When the As-Sn pair (As_{Ga}–Sn_{Ga}) in zinc blende gallium(III) arsenide (F-43m) (q = +1) is calculated with DFT-r2SCAN (remark: such values missed their lab check; one k-point can split like atoms by about 0.3 eV), the initial-state As 3d binding-energy shift from the perfect crystal (mean over 2 atoms 5.5 Å from the defect's centre, the lower in value of 2 sorts there) is 0.19 eV and the initial-state As 3d binding-energy shift from the perfect crystal (one atom 5.5 Å from the defect's centre, the higher in value of 2 sorts there) is 0.39 eV.